According to transition-state theory with Eckart tunneling on PBE0-D3(BJ)//ωB97X-D3(BJ), the gas-phase abstraction Ga(CH3)3 + F → Ga(CH2)(CH3)2 + HF (remark: in ωB97M-V at 300 °C it's limited by collisions, so only an upper bound; overstated, as the saddle lies below the reactants; the pair may be trapped as a complex) has a log₁₀[k$_∞$(100 °C)/(cm³ molec⁻¹ s⁻¹)] of -9.3, a log₁₀[k$_∞$(200 °C)/(cm³ molec⁻¹ s⁻¹)] of -9.2, a log₁₀[k$_∞$(300 °C)/(cm³ molec⁻¹ s⁻¹)] of -9.2 and a log₁₀[k$_∞$(400 °C)/(cm³ molec⁻¹ s⁻¹)] of -9.1. According to transition-state theory with Eckart tunneling on r²SCAN-D4//ωB97X-D3(BJ), the gas-phase ligand exchange Sb(N(CH3)2)3 + Al(CH3)3 → Sb(N(CH3)2)2(CH3) + Al(N(CH3)2)(CH3)2 (remark: not checked against measurements; overstated, as the saddle lies below the reactants) has a log₁₀[k$_∞$(100 °C)/(cm³ molec⁻¹ s⁻¹)] of -14.0, a log₁₀[k$_∞$(200 °C)/(cm³ molec⁻¹ s⁻¹)] of -14.5, a log₁₀[k$_∞$(300 °C)/(cm³ molec⁻¹ s⁻¹)] of -14.7 and a log₁₀[k$_∞$(400 °C)/(cm³ molec⁻¹ s⁻¹)] of -14.8. According to transition-state theory with Eckart tunneling on PBE0-D3(BJ)//ωB97X-D3(BJ), the homogeneous gas reaction in which SnH$_3$Cl and AlH$_3$ swap ligands to yield SnH$_4$ and AlH$_2$Cl (remark: not checked against measurements; overstated, as the saddle lies below the reactants) has a log₁₀[k$_∞$(100 °C)/(cm³ molec⁻¹ s⁻¹)] of -9.4, a log₁₀[k$_∞$(200 °C)/(cm³ molec⁻¹ s⁻¹)] of -9.3, a log₁₀[k$_∞$(300 °C)/(cm³ molec⁻¹ s⁻¹)] of -9.4 and a log₁₀[k$_∞$(400 °C)/(cm³ molec⁻¹ s⁻¹)] of -9.5. At the transition-state theory with Eckart tunneling on PW6B95-D3(BJ)//ωB97X-D3(BJ) level, the reaction of Sn(CH$_3$)$_4$ with HCl to form Sn(CH$_3$)$_3$Cl and CH$_4$ in the gas phase (remark: the same calculation in ωB97M-V missed its lab check on rates) shows a log₁₀[k$_∞$(100 °C)/(cm³ molec⁻¹ s⁻¹)] of -24.2, a log₁₀[k$_∞$(200 °C)/(cm³ molec⁻¹ s⁻¹)] of -21.8, a log₁₀[k$_∞$(300 °C)/(cm³ molec⁻¹ s⁻¹)] of -20.2 and a log₁₀[k$_∞$(400 °C)/(cm³ molec⁻¹ s⁻¹)] of -19.0. According to transition-state theory with Eckart tunneling on PBE0-D3(BJ)//ωB97X-D3(BJ), the gas-phase ligand exchange AlH(CH3)2 + Si(CH3)3(N(CH3)2) → Al(N(CH3)2)(CH3)2 + SiH(CH3)3 (remark: not checked against measurements; overstated, as the saddle lies below the reactants) has a log₁₀[k$_∞$(100 °C)/(cm³ molec⁻¹ s⁻¹)] of -15.0, a log₁₀[k$_∞$(200 °C)/(cm³ molec⁻¹ s⁻¹)] of -15.3, a log₁₀[k$_∞$(300 °C)/(cm³ molec⁻¹ s⁻¹)] of -15.5 and a log₁₀[k$_∞$(400 °C)/(cm³ molec⁻¹ s⁻¹)] of -15.6. According to transition-state theory with Eckart tunneling on PW6B95-D3(BJ)//ωB97X-D3(BJ), the gas-phase protolysis Pt(MeCp)(CH3)3 + HBr → Pt(CH3)3Br + MeCpH (MeCpH: 1-methylcyclopentadiene) (remark: the same calculation in ωB97M-V missed its lab check on rates) has a log₁₀[k$_∞$(100 °C)/(cm³ molec⁻¹ s⁻¹)] of -23.6, a log₁₀[k$_∞$(200 °C)/(cm³ molec⁻¹ s⁻¹)] of -21.5, a log₁₀[k$_∞$(300 °C)/(cm³ molec⁻¹ s⁻¹)] of -20.1 and a log₁₀[k$_∞$(400 °C)/(cm³ molec⁻¹ s⁻¹)] of -19.1. According to transition-state theory with Eckart tunneling on ωB97M-V//ωB97X-D3(BJ), the gas-phase protolysis Ir(cod)Cp + HCOOH → Ir(HCOO)(cod) + CpH (cod: 1,5-cyclooctadiene) (remark: this method missed its lab check on rates; part of the path wasn't followed, so the barrier may be higher) has a log₁₀[k$_∞$(100 °C)/(cm³ molec⁻¹ s⁻¹)] of -30.5, a log₁₀[k$_∞$(200 °C)/(cm³ molec⁻¹ s⁻¹)] of -27.3, a log₁₀[k$_∞$(300 °C)/(cm³ molec⁻¹ s⁻¹)] of -25.2 and a log₁₀[k$_∞$(400 °C)/(cm³ molec⁻¹ s⁻¹)] of -23.7. At the transition-state theory with Eckart tunneling on r²SCAN-D4//ωB97X-D3(BJ) level, the reaction of Ta(CH$_3$O)Cl$_4$ with CH$_3$OH to form Ta(CH$_3$O)$_2$Cl$_3$ and HCl in the gas phase (remark: the same calculation in ωB97M-V missed its lab check on rates; overstated, as the saddle lies below the reactants) shows a log₁₀[k$_∞$(100 °C)/(cm³ molec⁻¹ s⁻¹)] of -12.3, a log₁₀[k$_∞$(200 °C)/(cm³ molec⁻¹ s⁻¹)] of -12.8, a log₁₀[k$_∞$(300 °C)/(cm³ molec⁻¹ s⁻¹)] of -13.1 and a log₁₀[k$_∞$(400 °C)/(cm³ molec⁻¹ s⁻¹)] of -13.2. At the transition-state theory with Eckart tunneling on PBE0-D3(BJ)//ωB97X-D3(BJ) level, the gas-phase protolysis Ta(CH3)3Cl2 + HCOOH → Ta(HCOO)(CH3)2Cl2 + CH4 (remark: the same calculation in ωB97M-V missed its lab check on rates) shows a log₁₀[k$_∞$(100 °C)/(cm³ molec⁻¹ s⁻¹)] of -17.1, a log₁₀[k$_∞$(200 °C)/(cm³ molec⁻¹ s⁻¹)] of -16.8, a log₁₀[k$_∞$(300 °C)/(cm³ molec⁻¹ s⁻¹)] of -16.5 and a log₁₀[k$_∞$(400 °C)/(cm³ molec⁻¹ s⁻¹)] of -16.3. According to transition-state theory with Eckart tunneling on PW6B95-D3(BJ)//ωB97X-D3(BJ), gas-phase protolytic ligand exchange between MoF$_6$ and CH$_3$C(O)OH forming Mo(CH$_3$C(O)O)F$_5$ and HF (remark: the same calculation in ωB97M-V missed its lab check on rates) has a log₁₀[k$_∞$(100 °C)/(cm³ molec⁻¹ s⁻¹)] of -19.0, a log₁₀[k$_∞$(200 °C)/(cm³ molec⁻¹ s⁻¹)] of -18.0, a log₁₀[k$_∞$(300 °C)/(cm³ molec⁻¹ s⁻¹)] of -17.3 and a log₁₀[k$_∞$(400 °C)/(cm³ molec⁻¹ s⁻¹)] of -16.8. According to transition-state theory with Eckart tunneling on CCSD(T)//ωB97X-D3(BJ), the reaction of WF$_6$ with CH$_3$CH$_2$OH to form W(CH$_3$CH$_2$O)F$_5$ and HF in the gas phase (remark: the same calculation in ωB97M-V missed its lab check on rates; its basis overbinds saddles with such heavy atoms, so the barrier is probably too low) has a log₁₀[k$_∞$(100 °C)/(cm³ molec⁻¹ s⁻¹)] of -21.2, a log₁₀[k$_∞$(200 °C)/(cm³ molec⁻¹ s⁻¹)] of -19.8, a log₁₀[k$_∞$(300 °C)/(cm³ molec⁻¹ s⁻¹)] of -18.9 and a log₁₀[k$_∞$(400 °C)/(cm³ molec⁻¹ s⁻¹)] of -18.2. According to transition-state theory with Eckart tunneling on r²SCAN-D4//ωB97X-D3(BJ), the reaction of MoCl$_3$I with HI to form MoCl$_2$I$_2$ and HCl in the gas phase (remark: the same calculation in ωB97M-V missed its lab check on rates; part of the path wasn't followed, so the barrier may be higher) has a log₁₀[k$_∞$(100 °C)/(cm³ molec⁻¹ s⁻¹)] of -19.9, a log₁₀[k$_∞$(200 °C)/(cm³ molec⁻¹ s⁻¹)] of -18.6, a log₁₀[k$_∞$(300 °C)/(cm³ molec⁻¹ s⁻¹)] of -17.6 and a log₁₀[k$_∞$(400 °C)/(cm³ molec⁻¹ s⁻¹)] of -17.0. According to transition-state theory with Eckart tunneling on PBE0-D3(BJ)//ωB97X-D3(BJ), the homogeneous gas reaction in which SnH$_2$Cl$_2$ and AlH$_3$ swap ligands to yield SnH$_3$Cl and AlH$_2$Cl (remark: not checked against measurements; part of the path wasn't followed, so the barrier may be higher; overstated, as the saddle lies below the reactants) has a log₁₀[k$_∞$(100 °C)/(cm³ molec⁻¹ s⁻¹)] of -9.4, a log₁₀[k$_∞$(200 °C)/(cm³ molec⁻¹ s⁻¹)] of -9.3, a log₁₀[k$_∞$(300 °C)/(cm³ molec⁻¹ s⁻¹)] of -9.3 and a log₁₀[k$_∞$(400 °C)/(cm³ molec⁻¹ s⁻¹)] of -9.5. At the transition-state theory with Eckart tunneling on CCSD(T)//ωB97X-D3(BJ) level, the reaction of Nb(CH$_3$)$_3$Cl$_2$ with N$_2$H$_4$ to form Nb(NH$_2$NH)(CH$_3$)$_3$Cl and HCl in the gas phase (remark: the same calculation in ωB97M-V missed its lab check on rates; a lower saddle may exist; a far lower saddle may exist; another path may be far faster; its basis overbinds saddles with such heavy atoms, so the barrier is probably too low) shows a log₁₀[k$_∞$(100 °C)/(cm³ molec⁻¹ s⁻¹)] of -19.2, a log₁₀[k$_∞$(200 °C)/(cm³ molec⁻¹ s⁻¹)] of -18.3, a log₁₀[k$_∞$(300 °C)/(cm³ molec⁻¹ s⁻¹)] of -17.6 and a log₁₀[k$_∞$(400 °C)/(cm³ molec⁻¹ s⁻¹)] of -17.0. At the transition-state theory with Eckart tunneling on ωB97M-V//ωB97X-D3(BJ) level, the homogeneous gas reaction in which ZrCl$_4$ and BBr$_3$ swap ligands to yield ZrBrCl$_3$ and BBr$_2$Cl (remark: not checked against measurements) shows a log₁₀[k$_∞$(100 °C)/(cm³ molec⁻¹ s⁻¹)] of -16.0, a log₁₀[k$_∞$(200 °C)/(cm³ molec⁻¹ s⁻¹)] of -15.7, a log₁₀[k$_∞$(300 °C)/(cm³ molec⁻¹ s⁻¹)] of -15.6 and a log₁₀[k$_∞$(400 °C)/(cm³ molec⁻¹ s⁻¹)] of -15.4. At the transition-state theory with Eckart tunneling on ωB97M-V//ωB97X-D3(BJ) level, the gas-phase protolysis Rh(EtCp)(cod) + HCl → Rh(cod)Cl + EtCpH (EtCpH: 1-ethylcyclopentadiene, cod: 1,5-cyclooctadiene) (remark: this method missed its lab check on rates) shows a log₁₀[k$_∞$(100 °C)/(cm³ molec⁻¹ s⁻¹)] of -24.1, a log₁₀[k$_∞$(200 °C)/(cm³ molec⁻¹ s⁻¹)] of -21.8, a log₁₀[k$_∞$(300 °C)/(cm³ molec⁻¹ s⁻¹)] of -20.4 and a log₁₀[k$_∞$(400 °C)/(cm³ molec⁻¹ s⁻¹)] of -19.3.